Calculated properties

Formula  Symmetry  System  Functional  Remark  Result
NiRu  P4/mmm  using the NiFe cell parameters  DFT (PBE)  without LO-TO splitting  highest zone-center phonon 292 cm⁻¹
In2GaP3  P3m1  -  PBEsol+D3  -  calculated band gap 0.6 eV
YH2F  P4/mmm  at 3 gigapascals  DFT (PBEsol)  -  change in volume -5.933 %
BaTi3O6  P4/mmm  -  DFT (PBE)  -  volume 12 Å³ per atom
Ca2Ag3Ga3  Pm  -1.5% (010) biaxial strain  DFT (PBE)  -  lattice constant a 5.849 Å; lattice constant b 4.534 Å; lattice constant c 6.999 Å; density 6.029 g/cm³; mean distance to the nearest neighbour 2.853 Å; shortest distance from Ca to its first shell of neighbours 3.109 Å
Ti2SeS  Pmm2  +3.6% biaxial strain in the (010) plane, other dimensions held  DFT-LDA  doubtful  density of states within about 0.2 eV of the Fermi level 0.222 states/eV per atom
TiW  Pm-3m  -  DFT (PBE)  -  density of states within about 0.2 eV of the Fermi level 1.677 states/eV per atom; mean Fermi velocity 4.443 10⁵ m/s
InGa2AlSb4  R3m  -  PET-MAD-S 1.6 (machine-learned potential)  -  bulk modulus 47 GPa